- aqueous cleavage of the Si-Si bond of SiH2(NH2)-SiH3 (a cluster model of silicon-rich nitride) by water, 3 additional explicit water molecules, pure water, associative mechanism: ωB97M-V/SMD//B3LYP-D4 (remark: this method missed its lab check; in ωB97M-V/SMD it lies below a neighboring minimum, so is no barrier from that side) ΔG‡ for H transfer via TS3 measured from the separated reactants at 25 °C 47.2 kJ/mol
- the aqueous cleavage of the Ge-Si bond of GeH3-SiH3 (a cluster model of SiGe) by F⁻ with NH4⁺, 3 further explicit waters, etchant at 1 mol/L, its parts already together, direct path with no adduct: PBE0-D3(BJ)/SMD//B3LYP-D4 (remark: this method missed its lab check; in ωB97M-V/SMD it lies below a neighboring minimum, so is no barrier from that side) ΔG‡ for H transfer via TS3 measured from the separated reactants at 25 °C 157.0 kJ/mol
- aqueous-phase germanium–silicon bond oxidation of GeH3-SiH3 (a model cluster for SiGe) with H2O2 as the oxidant and F⁻ present, multi-step oxidation pathway, 3 extra explicit waters, 1 mol L⁻¹ pre-associated etchant: r²SCAN-D4/SMD//B3LYP-D4 (remark: this method missed its lab check; no saddle was found, so a constrained structure stands in for it; in ωB97M-V/SMD it lies below a neighboring minimum, so is no barrier from that side) Gibbs free energy of TS3 (Si-O bond formation) relative to the separated reactants at 25 °C 56.0 kJ/mol
- the aqueous cleavage of the Si-O bond of Si(OSiH3)2F-OSiH3 (a cluster model of SiO2) by acid hydrolysis with H3O⁺, 3 further explicit waters, etchant at 1 mol/L, associative path: PBE0-D3(BJ)/SMD//B3LYP-D4 (remark: this method missed its lab check; in ωB97M-V/SMD it lies below a neighboring minimum, so is no barrier from that side; probably too high, as the hydronium must stay beside the bond) Gibbs free energy of TS3 (Si-O bond cleavage) relative to the separated reactants at 25 °C 80.9 kJ/mol
- H3PO4-assisted hydrolysis of the Si–O bond in SiF3-OGa(OH)2(H2O) (gallium silicate cluster model) in aqueous solution, associative attack at 1 molar etchant, with 3 more water molecules included explicitly: PBE0-D3(BJ)/SMD//B3LYP-D4 (remark: this method missed its lab check; the vibrations don't confirm a saddle; includes the metal's uptake of water; the metal may hold too few waters; forms with a further bridge, which can be much lower, were left out) Gibbs energy of the third activated complex (breaking of the Si-O bond and transfer of H) minus that of the separated reactants at 25 °C 17.8 kJ/mol
- HF attack on a SiH2(GeH3)-GeH3 cluster representing SiGe with Si–Ge bond rupture in aqueous medium, associative attack at 1 molar etchant, with 6 more water molecules included explicitly: LC-ωPBE-D3(BJ)/SMD//B3LYP-D4 (remark: this method missed its lab check; in ωB97M-V/SMD it lies below a neighboring minimum, so is no barrier from that side) ΔG‡ for H transfer via TS3 measured from the separated reactants at 25 °C 103.0 kJ/mol
- Si–N bond cleavage in SiF3-NHSiH3 (a silicon nitride cluster model) by HF2⁻ with NH4⁺ in aqueous solution, associative reaction path, 1 M etchant as a preformed complex, 3 added explicit waters: r²SCAN-D4/SMD//B3LYP-D4 (remark: this method missed its lab check; in ωB97M-V/SMD it lies below a neighboring minimum, so is no barrier from that side) Gibbs free energy of TS3 (Si-O bond formation) relative to the separated reactants at 25 °C -13.8 kJ/mol
- HF attack on a Si(GeH3)(OH)F-GeH3 cluster representing SiGe with Si–Ge bond rupture in aqueous medium, associative attack at 1 molar etchant, with 3 more water molecules included explicitly: LC-ωPBE-D3(BJ)/SMD//B3LYP-D4 (remark: this method missed its lab check; in ωB97M-V/SMD it lies below a neighboring minimum, so is no barrier from that side) TS3 Gibbs energy vs. free reactants (2 H transfers, 25 °C) 54.3 kJ/mol
- Si–N bond cleavage in the silicon nitride cluster model Si(NH2)3-NHSiH3 by HF with H3PO4 in aqueous solution, associative reaction path, 1 M etchant as a preformed complex, 3 added explicit waters: ωB97M-V/C-PCM//B3LYP-D4 (remark: this method missed its lab check) free energy of the third transition state (Si–O bond forming, hydrogen transfer) with respect to the isolated reactants at 25 °C -21.5 kJ/mol, G_rel of the 3rd intermediate (adduct, T = 25 °C, zero at isolated reactants) -120.9 kJ/mol, ΔG‡ of TS4 (H transfer) measured from the separated reactants at 25 °C -85.1 kJ/mol